Simulation summary

* NH2/H-terminated GaN(10-10) (one NH2 on each surface Ga, one H on each surface N), band of the N-H stretch of weakly hydrogen-bonded NH bonded to three Ga (6 modes per cell), lateral cell size 1.0 nm²: r2SCAN+rVV10 avg. bond length (stretching bonds) 1.027 angstrom, k∥ (Cartesian, interatomic, along the bond) 37.3 eV/Å², H···N hydrogen bond distance 2.27 angstrom
* clean, 2×1-reconstructed (001) face of silicon, band of the Si-H stretch of SiH bonded to three Si (one mode per cell) at the reacting site after the step Si2H6(g) → Si2H5* + H* (at the two atoms of one dimer (bare Si and bare Si)), lateral cell size 2.4 nm²: rev-vdW-DF2 (remark: the product may have lower forms) avg. bond length (stretching bonds) 1.507 angstrom